[GGA-PBEsol] AuInSn [Cm]: density of states within about 0.4 eV of the Fermi level = 0.378 states/eV per atom
[LDA] Cu5Zn2Al [I4/mmm], (100) face, 5.6 Å film (remark: doubtful): density of states within about 0.2 eV of the Fermi level = 0.280 states/eV per atom
[HSE] Sr4HgPb2 [R-3m], (11-20) face, 8.5 Å film: electron affinity = 2.92 eV
[HSE] NiSn2 [Fm-3m]: density of states within about 0.4 eV of the Fermi level = 0.377 states/eV per atom